DFT results

LiBaP [P-6m2] by DFT-r2SCAN → largest normal-mode wavenumber at the simulation cell's Brillouin-zone center 371.0 cm⁻¹
Zn2InAl2 [I4/mmm, tetragonal] by DFT-r2SCAN → basal-plane ρe-ph at 300 K 6.093 μΩ cm, e-ph resistivity at 300 K (I ∥ c) 18.52 μΩ cm, λep 0.487, electron mean free path (EMFP) at 300 K 14.07 nm
AlPSSe3 [P1, triclinic] by MACE-MPA-0+D3(BJ) (machine-learned potential) → compression modulus 27 GPa
CsRbHOCl [P1, triclinic], +0.75% biaxial strain in the (001) plane by DFT-PBEsol → E_strain 0.319 meV/atom, mean biaxial stress (tension positive) 0.257 GPa
SrZnPdGe2 [I-4m2, tetragonal] by PET-MAD-S 1.6 (machine-learned potential) → mean atomic volume 19.7 Å³ per atom
La2AsSb [P4/mmm, tetragonal] by PET-OMat-S (machine-learned potential) → compression modulus 55 GPa
Zr2TiCu [P4/mmm, tetragonal] by WC → mean atomic volume 18.1 Å³ per atom
AuCrO2 [P63/mmc, hexagonal] by LAK (remark: not the ground state) → largest atomic spin magnetic moment 2.926 μB
Hf2SnSTe4Se [P1, triclinic] by DFT-PBEsol → average DOS within approximately ±0.4 eV of the Fermi level 0.473 states/eV per atom
Ir2B [P63/mmc, hexagonal] by DFT-PBEsol → basal-plane ρe-ph at 300 K 9.379 μΩ cm, e-ph resistivity at 300 K (I ∥ c) 18.24 μΩ cm, λep 0.564, electron mean free path (EMFP) at 300 K 5.889 nm
NbMo2Pt [Ama2, orthorhombic] by LDA (VWN) → average DOS within approximately ±0.2 eV of the Fermi level 1.199 states/eV per atom
InGa5Sb6 [R3], -1% biaxial strain in the (0001) plane by DFT-HSE06 → calculated band gap 0.60 eV
La2NiZn [Amm2, orthorhombic], +3% biaxial strain in the (001) plane, other dimensions held by DFT-r2SCAN → average DOS within approximately ±0.2 eV of the Fermi level 0.905 states/eV per atom, average Fermi velocity 2.416 10⁵ m/s, E_strain 14.07 meV/atom, mean biaxial stress (tension positive) 2.781 GPa
GeTe [P3m1, trigonal] by DFT-HSE06 → average DOS within approximately ±0.2 eV of the Fermi level 0.077 states/eV per atom
SbRh3 [Pm-3m, cubic], +2.4% biaxial strain in the (001) plane, other dimensions held by DFT-PBEsol → calculated band gap 0.00 eV
NOClF4 [I4cm], at 3 GPa by DD-r²SCANH → calculated Eg^dir 5.716 eV